Compound & Symmetry & Case & Method & Remark & Result & measured \\
\hline
CsCuS$_{4}$(001) surface & P2$_{1}$2$_{1}$2$_{1}$ & terminated by Cs over S, from the bulk band edges & HSE06 hybrid DFT & - & electron affinity 1.6 eV & - \\
Ba2ZnF6 & I4/mmm & - & r2SCAN meta-GGA & - & volume 15 Å³ per atom & - \\
Th$_{3}$In$_{5}$(110) surface & Cmcm & terminated by In over In and 2 Th & r2SCAN meta-GGA & - & surface energy 1.2 J/m² & - \\
yttrium aluminum garnet (YAG) & - & Si-on-Al substitution, 24d: 0.38, 0, 0.25 & DD-RSH-CAM & further charges may be stable & zero phonon line (hole capture at charge 0) 7.35 eV; relaxation energy (hole capture at charge 0) 1.08 eV; mean phonon energy (hole capture at charge 0) 64 meV; lower bound on the Huang Rhys factor (hole capture at charge 0) 16.9; classical barrier to nonradiative capture (hole capture at charge 0) 9.12 eV; emission peak if radiative (hole capture at charge 0) 6.27 eV & - \\
ScVO$_{2}$(SeO$_{3}$)$_{2}$(011) surface & P2$_{1}$/c & terminated by half a layer of O over Se, O, O, half a layer of O and ScO, from the bulk band edges & r2SCAN meta-GGA & - & electron affinity 4.7 eV & - \\
Bi$_{4}$Ge$_{0.5}$Sn$_{0.5}$Te$_{7}$ & P$\bar{3}$m1 & statistically disordered mixed crystal & r2SCAN+rVV10 & - & volume 34 Å³ per atom & - \\
yttrium platinum borocarbide & I4/mmm & - & r2SCAN meta-GGA & - & theoretical band gap 0.0 eV & band gap = 0 eV (LuNi2B2C type, a metal, no gap) \\
SrTiSi$_{2}$O$_{7}$(010) surface & Cmcm & terminated by Sr over 4 O, from the bulk band edges & HSE06 hybrid DFT & - & electron affinity 1.1 eV & - \\